gas-phase dissociative ionization e⁻ + Ni(CO)3(SMe2) → Ni(CO)3 + Me2S⁺ + 2 e⁻; ωB97M-V//ωB97X-D3(BJ) (remark: not checked against measurements); thermodynamic energy threshold E_thr at 0 K 9.30 eV
the gas-phase ion-pair formation e⁻ + TeF2 → TeF⁺ + F⁻ + e⁻; CCSD(T)//ωB97X-D3(BJ) (remark: not checked against measurements); thermodynamic energy threshold E_thr at 0 K 9.48 eV
gas-phase dissociative electron attachment e⁻ + Ni(MeCp)(OH) → Ni(OH)⁻ + MeCp; ωB97M-V//ωB97X-D3(BJ) (remark: not checked against measurements; a ground state's spin is unsure); thermodynamic energy threshold E_thr at 0 K 2.39 eV
Sc⁺ + SH⁻ ion-pair channel in electron collisions with gas-phase Sc(SH); B2GP-PLYP-D3(BJ)//ωB97X-D3(BJ) (remark: not checked against measurements; a ground state's spin is unsure); thermodynamic energy threshold E_thr at 0 K 7.45 eV
gas-phase dissociative ionization e⁻ + ZnMe(Me-amd) → Zn(Me-amd) + CH3⁺ + 2 e⁻, Me-amd: N,N'-dimethylacetamidinato; PBE0-D3(BJ)//ωB97X-D3(BJ) (remark: not checked against measurements); thermodynamic energy threshold E_thr at 0 K 13.05 eV
gas-phase dissociative electron attachment e⁻ + Pd(allyl)(NH2) → Pd(allyl) + NH2⁻; r2SCAN-D4//ωB97X-D3(BJ) (remark: not checked against measurements); thermodynamic energy threshold E_thr at 0 K 2.51 eV
gas-phase dissociative electron attachment e⁻ + SiCl2(OiPr) → SiCl(OiPr) + Cl⁻; B2GP-PLYP-D3(BJ)//ωB97X-D3(BJ) (remark: not checked against measurements); thermodynamic energy threshold E_thr at 0 K -0.82 eV
the gas-phase dissociative electron attachment e⁻ + SiF3(NH2) → SiF3⁻ + NH2; CCSD(T)//ωB97X-D3(BJ) (remark: not checked against measurements); thermodynamic energy threshold E_thr at 0 K 2.73 eV
the gas-phase dissociative ionization e⁻ + Rh(dmae)2 → Rh(dmae)⁺ + dmae + 2 e⁻, dmae: 2-dimethylaminoethoxo; B2GP-PLYP-D3(BJ)//ωB97X-D3(BJ) (remark: not checked against measurements); thermodynamic energy threshold E_thr at 0 K 11.29 eV
the gas-phase dissociative ionization e⁻ + CoS → Co + S⁺ + 2 e⁻; ωB97M-V//ωB97X-D3(BJ) (remark: not checked against measurements; the double hybrid and the other functionals disagree); thermodynamic energy threshold E_thr at 0 K 14.02 eV
gas-phase ion-pair formation e⁻ + Fe(CO)4(NCMe) → Fe(CO)3(NCMe)⁻ + CO⁺ + e⁻, NCMe: acetonitrile; r2SCAN-D4//ωB97X-D3(BJ) (remark: not checked against measurements; the double hybrid and the other functionals disagree); thermodynamic energy threshold E_thr at 0 K 13.93 eV
gas-phase dissociative electron attachment e⁻ + PdCp → Pd⁻ + Cp; r2SCAN-D4//ωB97X-D3(BJ) (remark: not checked against measurements; a structure keeps a stray imaginary mode); thermodynamic energy threshold E_thr at 0 K 1.34 eV
gas-phase ion-pair formation e⁻ + AlH(tBu) → Al(tBu)⁺ + H⁻ + e⁻; CCSD(T)//ωB97X-D3(BJ) (remark: not checked against measurements); thermodynamic energy threshold E_thr at 0 K 8.36 eV
gas-phase ion-pair formation e⁻ + FeCp(CO)2 → FeCp(CO)⁻ + CO⁺ + e⁻; B2GP-PLYP-D3(BJ)//ωB97X-D3(BJ) (remark: not checked against measurements; spin-contaminated); thermodynamic energy threshold E_thr at 0 K 15.38 eV
electron-attachment-induced fragmentation of vapor-phase GeS2 into GeS⁻ and neutral S; B2GP-PLYP-D3(BJ)//ωB97X-D3(BJ) (remark: not checked against measurements); thermodynamic energy threshold E_thr at 0 K 2.10 eV
gas-phase dissociative electron attachment e⁻ + Al(tBu)Cl2 → Al(tBu)Cl + Cl⁻; PBE0-D3(BJ)//ωB97X-D3(BJ) (remark: not checked against measurements); thermodynamic energy threshold E_thr at 0 K 1.39 eV
gas-phase dissociative ionization e⁻ + RhMe(CO)2 → Rh(CO)2⁺ + CH3 + 2 e⁻; r2SCAN-D4//ωB97X-D3(BJ) (remark: not checked against measurements; a ground state's spin is unsure); thermodynamic energy threshold E_thr at 0 K 10.20 eV
dissociative electron attachment to gas-phase AlCl2(PH3) producing AlCl2⁻ and PH3; PBE0-D3(BJ)//ωB97X-D3(BJ) (remark: not checked against measurements); thermodynamic energy threshold E_thr at 0 K -1.61 eV
gas-phase electron–CoOBr collision process yielding the CoO⁺ fragment ion, a neutral Br atom and 2 free electrons; ωB97M-V//ωB97X-D3(BJ) (remark: not checked against measurements); thermodynamic energy threshold E_thr at 0 K 12.00 eV
dipolar dissociation (DD) channel e⁻ + Sn(SiH3)2 → [SiH3]⁻ + [Sn(SiH3)]⁺ + e⁻ (gas phase); CCSD(T)//ωB97X-D3(BJ) (remark: not checked against measurements); thermodynamic energy threshold E_thr at 0 K 7.96 eV
gas-phase ion-pair formation e⁻ + SiPh(OMe)3 → SiPh(OMe)2⁺ + OCH3⁻ + e⁻; B2GP-PLYP-D3(BJ)//ωB97X-D3(BJ) (remark: not checked against measurements); thermodynamic energy threshold E_thr at 0 K 9.34 eV
gas-phase dissociative ionization e⁻ + Sb(OMe)3 → Sb(OMe)2 + OCH3⁺ (rearranged) + 2 e⁻; r2SCAN-D4//ωB97X-D3(BJ) (remark: not checked against measurements); thermodynamic energy threshold E_thr at 0 K 10.47 eV
the gas-phase dissociative electron attachment e⁻ + APTES → CH3CH2OSi(CH2CH2CH2)(OCH2CH3)2⁻ (rearranged) + NH2, parent molecule: (3-aminopropyl)triethoxysilane; PBE0-D3(BJ)//ωB97X-D3(BJ) (remark: not checked against measurements); thermodynamic energy threshold E_thr at 0 K 2.35 eV
the gas-phase dissociative ionization e⁻ + BHMe2 → BHMe⁺ + CH3 + 2 e⁻; B2GP-PLYP-D3(BJ)//ωB97X-D3(BJ) (remark: not checked against measurements); thermodynamic energy threshold E_thr at 0 K 11.31 eV
polar dissociation of an isolated Pt(CO)2(NH3) molecule to Pt(CO)(NH3)⁻ and CO⁺ by electron impact; PBE0-D3(BJ)//ωB97X-D3(BJ) (remark: not checked against measurements); thermodynamic energy threshold E_thr at 0 K 14.27 eV
gas-phase dissociative ionization e⁻ + FeCpH(CO)2 → FeCpH(CO) + CO⁺ + 2 e⁻; PBE0-D3(BJ)//ωB97X-D3(BJ) (remark: not checked against measurements; the double hybrid and the other functionals disagree); thermodynamic energy threshold E_thr at 0 K 15.69 eV
gas-phase dissociative electron attachment e⁻ + AlH2(NMe2) → AlH2⁻ + NMe2; PBE0-D3(BJ)//ωB97X-D3(BJ) (remark: not checked against measurements); thermodynamic energy threshold E_thr at 0 K 2.85 eV
gas-phase DEA process e⁻ + Mo(NH2) → Mo + NH2⁻; CCSD(T)//ωB97X-D3(BJ) (remark: not checked against measurements; a structure keeps a stray imaginary mode); thermodynamic energy threshold E_thr at 0 K 1.97 eV
electron-attachment-induced fragmentation of vapor-phase TiHCl3 into TiHCl2⁻ and neutral Cl; B2GP-PLYP-D3(BJ)//ωB97X-D3(BJ) (remark: not checked against measurements); thermodynamic energy threshold E_thr at 0 K 2.54 eV
gas-phase dissociative electron attachment e⁻ + PbMe → Pb + CH3⁻; B2GP-PLYP-D3(BJ)//ωB97X-D3(BJ) (remark: not checked against measurements; an atom's spin-orbit lowering may be too small); thermodynamic energy threshold E_thr at 0 K 1.63 eV
gas-phase dissociative electron attachment e⁻ + ZnEt2(NH3) → ZnEt(NH3)⁻ (as loosely held pieces) + C2H5; B2GP-PLYP-D3(BJ)//ωB97X-D3(BJ) (remark: not checked against measurements); thermodynamic energy threshold E_thr at 0 K 2.12 eV
gas-phase ion-pair formation e⁻ + Si(O)MeCl → SiOCl⁻ + CH3⁺ + e⁻; r2SCAN-D4//ωB97X-D3(BJ) (remark: not checked against measurements); thermodynamic energy threshold E_thr at 0 K 10.61 eV